Calculated properties

PBEsol ΔSCF on r2SCAN geometries run on amorphous Al2O3 layer contacted on both sides by W(110), O atom (bonded to 3 Al at 1.85 to 1.86 Å; 4.0 Å into the amorphous Al2O3 from the electrode's outer plane) in a stack (remark: atoms' shifts narrowly missed their lab check; one small model of the interface; the stack has a lower, rebuilt form; the shift's zero is unsure by a few tenths of an eV) finished: core-level O 1s binding-energy shift (relative to the mean line 3 to 5.5 Å from the metal in the amorphous Al2O3) = -0.14 eV, initial-state part of the O 1s shift (relative to the mean line 3 to 5.5 Å from the metal in the amorphous Al2O3) = 0.05 eV, final-state (screening) part of the O 1s shift (relative to the mean line 3 to 5.5 Å from the metal in the amorphous Al2O3) = -0.19 eV
r2SCAN ΔSCF on HSE06 geometries run on HfSiO4/Si(001) interface, O atom (bonded to 2 Si at 1.64 Å with an angle of 144°; 4.1 Å from the defect's centre; 0.1 Å into the Si from the interface) at a Si dangling bond (backed by three Si) (charge 0; spin moment 1 μB; 0.6 Å into the Si from the interface) in a stack (remark: atoms' shifts narrowly missed their lab check; one small model of the interface; the mean of any spin-split line; includes this model's interface dipole) finished: core-level O 1s binding-energy shift (relative to the mean line inside the amorphous HfSiO4 without the defect) = -0.35 eV
PBEsol ΔSCF on r2SCAN+rVV10 geometries run on bare, unpassivated (110) RuAl, O atom (bonded to C and Al, and to Al of the surface) of intact adsorbed AlMe2(OiPr), adsorbate coverage of 1.00 per nm² (remark: not checked against measurements; at best metastable, as a reacted form is lower) finished: core-level O 1s binding-energy shift (relative to O bonded to C and Al in gaseous AlMe2(OiPr), after adding the adsorbate-free surface's work function) = -0.46 eV
r2SCAN ΔSCF run on amorphous InGaZnO4 of low density (5.53 g/cm³), O atom (neighbours In at 2.11 Å (which has 6 O), In at 2.16 Å (6 O), In at 2.17 Å (6 O), In at 2.21 Å (6 O)), defect-free, quenched sample 6 (remark: not checked against measurements; a learned potential made the glass) finished: core-level O 1s binding-energy shift (relative to its element's mean in the defect-free film) = -0.15 eV
r2SCAN ΔSCF on HSE06+D3(BJ) geometries run on amorphous Al2O3/monolayer WSe2 stack, O atom (bonded to 4 Al at 1.86 to 2.27 Å; 6.1 Å into the amorphous Al2O3 from the interface) in a stack (remark: atoms' shifts narrowly missed their lab check; one small model of the interface) finished: core-level O 1s binding-energy shift (relative to the mean line inside the amorphous Al2O3) = -0.12 eV
LAK ΔSCF on r2SCAN geometries run on amorphous oxide with a metal composition of In:Ga:Zn = 5:1:6, O atom (of a hydroxyl; neighbours Zn at 2.03 Å (which has 4 O), In at 2.16 Å (5 O); H at 1.018 Å; 1.02 Å from the defect) at interstitial H (charge -1; as a hydroxyl; nearest metals Zn at 2.3 Å, In at 2.6 Å, In at 2.8 Å, Zn at 2.9 Å and In at 2.9 Å) (remark: a learned potential made the glass; it may ionize in a larger cell; metals trap two of the electrons, and in HSE06 such forms are almost never as stable as charge +1; without the cell's charged background, about 0.2 eV higher per unit of positive charge) finished: core-level O 1s binding-energy shift (relative to its element's mean in the defect-free film) = 0.92 eV
r2SCAN ΔSCF run on amorphous In-Ga-Zn oxide (In:Ga:Zn = 1:1:4), O atom (of a hydroxyl; neighbours Zn at 2.00 Å (which has 4 O), Zn at 2.03 Å (4 O), Zn at 2.08 Å (6 O); H at 1.002 Å; 1.0 Å from the defect) at interstitial H (charge +1; as a hydroxyl; nearest metals Zn at 2.4 Å, Zn at 2.4 Å, Zn at 2.5 Å, Zn at 2.7 Å and Zn at 2.8 Å) (remark: a learned potential made the glass; without the cell's charged background, about 0.2 eV higher per unit of positive charge) finished: core-level O 1s binding-energy shift (relative to its element's mean in the defect-free film) = 0.87 eV
PBEsol ΔSCF on HSE06 geometries run on amorphous Al2O3/amorphous SiO2 heterostructure, O atom (bonded to 3 Al at 1.77 to 1.88 Å; 2.3 Å from the defect's centre; 3.7 Å into the amorphous Al2O3 from the interface) at interstitial H (charge -1; 2.2 Å into the amorphous Al2O3 from the interface) in a stack (remark: atoms' shifts narrowly missed their lab check; one small model of the interface; includes a wider rearrangement of the stack) finished: core-level O 1s binding-energy shift (relative to the same atom without the defect) = 0.45 eV, initial-state part of the O 1s shift (relative to the same atom without the defect) = 0.34 eV, final-state (screening) part of the O 1s shift (relative to the same atom without the defect) = 0.11 eV
r2SCAN ΔSCF run on In2O3 in the amorphous phase, O atom (of those within 4 Å) whose 1s level changes most at an O vacancy holding one H (charge +1) (remark: not checked against measurements; a learned potential made the glass; without the cell's charged background, about 0.2 eV higher per unit of positive charge; some sites include a lasting rearrangement of the glass) finished: core-level O 1s binding-energy shift (relative to its element's mean in the defect-free film, mean over 12 sites) = 0.05 eV, core-level O 1s binding-energy shift (relative to its element's mean in the defect-free film, lowest of 12 sites) = -0.40 eV, core-level O 1s binding-energy shift (relative to its element's mean in the defect-free film, highest of 12 sites) = 0.55 eV, core-level O 1s binding-energy shift (relative to its element's mean in the defect-free film, mean over the 7 sites where it's bonded to 3 In) = -0.09 eV, core-level O 1s binding-energy shift (relative to its element's mean in the defect-free film, mean over the 5 sites where it's bonded to 4 In) = 0.25 eV
HSE06 ΔSCF run on amorphous Al2O3/amorphous InGaZn4O7 heterostructure, O atom (bonded to 2 Al at 1.84 to 1.94 Å and 2 Zn at 2.04 to 2.09 Å; 3.1 Å from the defect's centre; 0.1 Å into the amorphous Al2O3 from the interface) at C on O's site with added H (charge 0; spin moment 1 μB; 1.4 Å into the amorphous InGaZn4O7 from the interface) in a stack (remark: atoms' shifts narrowly missed their lab check; one small model of the interface; the mean of any spin-split line; includes a wider rearrangement of the stack; a lower structure may be missing; includes this model's interface dipole) finished: core-level O 1s binding-energy shift (relative to the mean line inside the amorphous InGaZn4O7 without the defect) = 0.16 eV
r2SCAN ΔSCF on HSE06 geometries run on nitrided Si(001)/SiO2 stack, O atom (bonded to 2 Si at 1.61 to 1.62 Å with an angle of 158°; 3.3 Å from the defect's centre; 0.7 Å into the amorphous SiO2 from the interface) at an N dangling bond (backed by two Si) with O in place of the N (charge 0; 1.9 Å into the amorphous SiO2 from the interface) in a stack (remark: atoms' shifts narrowly missed their lab check; one small model of the interface) finished: core-level O 1s binding-energy shift (relative to the same atom without the defect) = -0.14 eV
r2SCAN ΔSCF run on amorphous oxide with a metal composition of In:Ga:Zn = 1:3:6, O atom (neighbours Zn at 1.88 Å (which has 4 O), Zn at 1.94 Å (3 O), In at 2.11 Å (5 O), Zn at 2.41 Å (5 O); 3.21 Å from the defect) at an O vacancy (charge 0; the missing O was bonded to 1 Ga and 3 Zn; nearest metals Zn at 1.5 Å, Zn at 1.6 Å, Zn at 1.9 Å, Ga at 2.6 Å and Zn at 3.1 Å) (remark: not checked against measurements; a learned potential made the glass; includes a lasting rearrangement of the glass) finished: core-level O 1s binding-energy shift (relative to its element's mean in the defect-free film) = -0.57 eV
r2SCAN ΔSCF on HSE06 geometries run on layer of (100)-oriented o-Hf0.5Zr0.5O2 with an amorphous Al2O3 underlayer, O atom (bonded to 3 Al at 1.73 to 1.95 Å; 4.5 Å into the amorphous Al2O3 from the interface) in a stack (remark: atoms' shifts narrowly missed their lab check; one small model of the interface; the alloy is an ordered stand-in; includes this model's interface dipole) finished: core-level O 1s binding-energy shift (relative to the mean line inside the orthorhombic Hf0.5Zr0.5O2) = 0.84 eV
HSE06 ΔSCF on r2SCAN geometries run on amorphous oxide with a metal composition of In:Ga:Zn = 1:3:2, O atom (neighbours Ga at 1.92 Å (which has 4 O), Ga at 1.97 Å (4 O), In at 2.18 Å (5 O); 2.51 Å from the defect) at an O vacancy (charge +2; the missing O was bonded to 1 In and 2 Ga; nearest metals Ga at 2.3 Å, In at 2.3 Å, Ga at 2.8 Å, Ga at 3.2 Å and Ga at 3.2 Å) (remark: not checked against measurements; a learned potential made the glass; without the cell's charged background, about 0.2 eV higher per unit of positive charge) finished: core-level O 1s binding-energy shift (relative to its element's mean in the defect-free film) = 0.64 eV
r2SCAN ΔSCF on r2SCAN+rVV10 geometries run on bare MgO(100), O atom (bonded to H and C, and to Mg of the surface; donating an H bond to O) of intact adsorbed EtOH, coverage 0.71 per nm² (remark: not checked against measurements) finished: core-level O 1s binding-energy shift (relative to O bonded to H and C in gaseous EtOH) = -1.44 eV, initial-state part of the O 1s shift (relative to O bonded to H and C in gaseous EtOH) = 0.14 eV, final-state (screening) part of the O 1s shift (relative to O bonded to H and C in gaseous EtOH) = -1.58 eV
HSE06 ΔSCF on r2SCAN geometries run on amorphous ternary oxide containing indium and zinc in a mole ratio of 5 to 1, O atom (neighbours Zn at 1.95 Å (which has 4 O), In at 2.06 Å (5 O), In at 2.13 Å (6 O)), quenched structure 2, no defects (remark: not checked against measurements; a learned potential made the glass) finished: core-level O 1s binding-energy shift (relative to its element's mean in the defect-free film) = -0.69 eV
HSE06 ΔSCF on r2SCAN geometries run on amorphous In-Zn oxide (In:Zn = 1:1), O atom (neighbours Zn at 2.00 Å (which has 4 O), Zn at 2.03 Å (4 O), Zn at 2.07 Å (4 O), In at 2.21 Å (6 O); 3.42 Å from the defect) at an O vacancy holding one H (charge +1; as H on metal; the missing O was bonded to 1 In and 3 Zn; nearest metals Zn at 1.9 Å, In at 1.9 Å, Zn at 2.1 Å, Zn at 2.6 Å and Zn at 3.3 Å) (remark: not checked against measurements; a learned potential made the glass; without the cell's charged background, about 0.2 eV higher per unit of positive charge) finished: core-level O 1s binding-energy shift (relative to its element's mean in the defect-free film) = 0.19 eV
LAK ΔSCF on r2SCAN geometries run on amorphous In-Zn oxide (In:Zn = 1:2), O atom (neighbours Zn at 2.03 Å (which has 5 O), In at 2.09 Å (3 O), In at 2.11 Å (5 O), Zn at 2.14 Å (4 O); 2.93 Å from the defect) at an O vacancy (charge 0; the missing O was bonded to 3 In and 1 Zn; nearest metals In at 1.2 Å, Zn at 2.1 Å, In at 2.3 Å, In at 3.1 Å and In at 3.2 Å) (remark: not checked against measurements; a learned potential made the glass; the structure isn't a minimum in HSE06) finished: core-level O 1s binding-energy shift (relative to its element's mean in the defect-free film) = -0.39 eV
PBEsol ΔSCF on HSE06 geometries run on HfO2/SiO2 on Si0.75Ge0.25(001) strained to Si, O atom (bonded to 2 Si at 1.61 to 1.65 Å with an angle of 148°; 2.2 Å from the defect's centre; 1.1 Å into the amorphous SiO2 from the Si0.75Ge0.25/SiO2 interface at the channel's upper face) at an O vacancy (charge 0; at the Si0.75Ge0.25/SiO2 interface at the channel's upper face) in a stack (remark: atoms' shifts narrowly missed their lab check; one small model of the interface; the alloy is an ordered stand-in) finished: core-level O 1s binding-energy shift (relative to the same atom without the defect) = -0.09 eV, initial-state part of the O 1s shift (relative to the same atom without the defect) = 0.11 eV, final-state (screening) part of the O 1s shift (relative to the same atom without the defect) = -0.20 eV
PBEsol ΔSCF on HSE06 geometries run on amorphous HfO2/amorphous SiO2 heterostructure, O atom (bonded to 2 Si at 1.71 to 1.77 Å and 1 Hf at 2.13 Å; 1.5 Å from the defect's centre; 0.7 Å into the amorphous SiO2 from the interface) at an O vacancy (charge +2; 0.3 Å into the amorphous HfO2 from the interface) in a stack (remark: atoms' shifts narrowly missed their lab check; one small model of the interface; includes a wider rearrangement of the stack; atoms move off their sites; includes this model's interface dipole) finished: core-level O 1s binding-energy shift (relative to the mean line inside the amorphous HfO2 without the defect) = 3.46 eV, initial-state part of the O 1s shift (relative to the mean line inside the amorphous HfO2 without the defect) = 2.43 eV, final-state (screening) part of the O 1s shift (relative to the mean line inside the amorphous HfO2 without the defect) = 1.03 eV
PBEsol ΔSCF on r2SCAN+rVV10 geometries run on Mo(110) surface with a 1/2 ML (2×1) oxygen overlayer in threefold sites, O atom (in CH3O3S; bonded to S, and to Mo of the surface) of reacted MeSO3H (split into CH3O3S (on Mo) and H (on O)), adsorbate coverage of 0.89 per nm² (remark: not checked against measurements; other products may be lower) finished: core-level O 1s binding-energy shift (relative to O bonded to S in gaseous MeSO3H, after adding the adsorbate-free surface's work function) = -0.84 eV
r2SCAN ΔSCF run on alpha-quartz SiO2 (space group P3221), As on Si's site, charge -1, atom: O with 1 Si at 1.57 Å and 1 As at 1.94 Å, 1.9 Å from the defect (remark: such values missed their lab check) finished: core-level O 1s binding-energy shift (relative to the perfect crystal) = -3.25 eV, initial-state part of the O 1s shift (relative to the perfect crystal) = -2.50 eV, final-state (screening) part of the O 1s shift (relative to the perfect crystal) = -0.75 eV
LAK ΔSCF on r2SCAN geometries run on amorphous oxide with a metal composition of In:Ga:Zn = 4:1:1, O atom (of a hydroxyl; neighbours In at 2.13 Å (which has 5 O), In at 2.25 Å (6 O), In at 2.53 Å (6 O); H at 0.978 Å; 0.98 Å from the defect) at interstitial H (charge +1; as a hydroxyl; nearest metals In at 2.4 Å, In at 2.6 Å, In at 2.7 Å, Zn at 2.7 Å and In at 3.1 Å) (remark: a learned potential made the glass; without the cell's charged background, about 0.2 eV higher per unit of positive charge) finished: core-level O 1s binding-energy shift (relative to its element's mean in the defect-free film) = 1.79 eV
r2SCAN ΔSCF run on AlN (aluminum nitride), O-Ga pair (O_N–Ga_Al), charge +1, atom: O with 3 Al at 1.92 to 1.94 Å and 1 Ga at 2.09 Å, part of the defect (remark: such values missed their lab check) finished: core-level O 1s binding-energy shift (relative to O on N's site at charge +1) = -0.27 eV, initial-state part of the O 1s shift (relative to O on N's site at charge +1) = -0.13 eV, final-state (screening) part of the O 1s shift (relative to O on N's site at charge +1) = -0.14 eV
HSE06 ΔSCF run on amorphous Al2O3 on ZnO(11-20), O atom (bonded to 2 Al at 1.77 to 1.85 Å and 1 Zn at 2.09 Å; 0.8 Å into the amorphous Al2O3 from the interface) in a stack (remark: atoms' shifts narrowly missed their lab check; one small model of the interface; includes this model's interface dipole) finished: core-level O 1s binding-energy shift (relative to the mean line inside the ZnO) = 0.30 eV
LAK ΔSCF on r2SCAN geometries run on metal-insulator-metal stack (monoclinic HfO2(001), Ti3AlC(001) electrodes), O atom (bonded to 2 Hf at 2.02 to 2.04 Å and 1 La at 2.45 Å; bonded to the added La; 4.9 Å into the monoclinic HfO2(001) from the electrode's outer plane) at La on Hf's site (2.8 Å into the monoclinic HfO2(001) from the electrode's outer plane) in a stack (remark: atoms' shifts narrowly missed their lab check; one small model of the interface; the stack's own moments are left out) finished: core-level O 1s binding-energy shift (relative to the same atom without the defect) = -0.35 eV
r2SCAN ΔSCF run on amorphous ternary oxide containing indium and zinc in a mole ratio of 1 to 3, O atom (neighbours Zn at 1.97 Å (which has 3 O), In at 2.10 Å (5 O), In at 2.21 Å (6 O), Zn at 2.23 Å (4 O); 2.64 Å from the defect) at an O vacancy holding one H (charge +1; as H on metal; the missing O was bonded to 4 Zn; nearest metals Zn at 1.7 Å, Zn at 2.0 Å, Zn at 2.4 Å, Zn at 2.6 Å and Zn at 3.4 Å) (remark: not checked against measurements; a learned potential made the glass; includes a lasting rearrangement of the glass; without the cell's charged background, about 0.2 eV higher per unit of positive charge) finished: core-level O 1s binding-energy shift (relative to its element's mean in the defect-free film) = 0.13 eV
PBEsol ΔSCF on r2SCAN geometries run on orthorhombic Hf0.5Zr0.5O2 MIM structure (W(001) electrodes, O excess of 6.0 atoms/nm²), added O atom (bonded to 6 W at 1.96 to 2.52 Å; 3.0 Å into the electrode from the electrode's outer plane that the polarization points towards) at interstitial O (3.0 Å into the electrode from the electrode's outer plane that the polarization points towards) in a stack (remark: atoms' shifts narrowly missed their lab check; one small model of the interface; the stack has a lower, rebuilt form; the shift's zero is unsure by a few tenths of an eV; includes this model's interface dipole) finished: core-level O 1s binding-energy shift (relative to the mean line 3 to 5.5 Å from the metal in the orthorhombic Hf0.5Zr0.5O2 without the defect) = 1.82 eV, initial-state part of the O 1s shift (relative to the mean line 3 to 5.5 Å from the metal in the orthorhombic Hf0.5Zr0.5O2 without the defect) = 2.79 eV, final-state (screening) part of the O 1s shift (relative to the mean line 3 to 5.5 Å from the metal in the orthorhombic Hf0.5Zr0.5O2 without the defect) = -0.97 eV
HSE06 ΔSCF on r2SCAN+rVV10 geometries run on hydroxylated monoclinic HfO2(-111), with 2.3 terminal OH and 2.3 bridging OH per nm², O atom (bonded to C, and to Hf of the surface) of intact adsorbed hexafluoroacetylacetone (enol), coverage 0.76 per nm² (remark: not checked against measurements; at best metastable, as a reacted form is lower; a bond of the surface opens) finished: core-level O 1s binding-energy shift (relative to O bonded to C in gaseous Hhfac) = -2.16 eV
PBEsol ΔSCF on r2SCAN+rVV10 geometries run on pristine Cu(111), O atom (in O2S; bonded to S, and to Cu of the surface; one of 2 alike) of reacted SO2Cl2 (split into O2S (on Cu) and 2 × Cl (on Cu)), adsorbate coverage of 1.14 per nm² (remark: not checked against measurements; other products may be lower) finished: core-level O 1s binding-energy shift (relative to O bonded to S in gaseous SO2Cl2, after adding the adsorbate-free surface's work function) = -3.68 eV
HSE06 ΔSCF run on amorphous HfO2/amorphous In2O3 heterostructure, O atom (bonded to 1 H at 0.98 Å and 3 In at 2.11 to 2.34 Å; bonded to the added H; 2.3 Å into the amorphous In2O3 from the interface) at an O vacancy with added NH (charge +4; 1.3 Å into the amorphous In2O3 from the interface) in a stack (remark: atoms' shifts narrowly missed their lab check; one small model of the interface; includes a wider rearrangement of the stack; atoms move off their sites; the passivant doesn't stay bonded at the defect) finished: core-level O 1s binding-energy shift (relative to the same atom without the defect) = 2.23 eV
HSE06 ΔSCF run on Al2O3/GaN(0001) interface, O atom (bonded to 2 Al at 1.80 to 1.81 Å and 1 Ga at 2.05 Å; 1.5 Å from the defect's centre; 0.8 Å into the amorphous Al2O3 from the interface at the Ga face (0001) of GaN) at an O vacancy (charge +2; 0.8 Å into the amorphous Al2O3 from the interface at the Ga face (0001) of GaN) in a stack (remark: atoms' shifts narrowly missed their lab check; one small model of the interface; the glass has partly ordered; includes a wider rearrangement of the stack) finished: core-level O 1s binding-energy shift (relative to the mean line inside the amorphous Al2O3 without the defect) = 0.82 eV